A sheet of SnInSbTe4 (R3m) (2 layers) was studied in LDA (remark: doubtful), where its IP equals 5.32 eV.

Within TASK, the (010) surface of Hg3STe2 (Cmc21) (3.8 Å film) is found to have an IP of 5.25 eV.

The (112̄0) face of trigonal In₃AlN₃P (P3m1, #156) (8.9 Å film) was studied in vdW-DF2, where its IP equals 4.89 eV.

A thin film exposing the (110) face of Ba₂AuSb (about 12 Å thick (on the ordered crystal's own axes), with As for the outermost Sb) was studied in PBEsol, where its IP equals 2.97 eV.

Within TASK, a free-standing 2D crystal of monoclinic HfTeSe₄ (C2/m, #12) (3 layers) is found to have an IP of 5.57 eV.

Within r2SCAN, the (100) surface of Rb4GaI5 (I4) (11.2 Å film) is found to have an IP of 5.15 eV.

The (110) face of tetragonal Rb₄HfTe₄ (I4̄2m, #121) (5.2 Å film) was studied in HSE06, where its IP equals 4.33 eV.

Within HISS+SOC, the (100) face of monoclinic CdSbSe₂I (C2/m, #12) (13.5 Å film) is found to have an IP of 5.94 eV.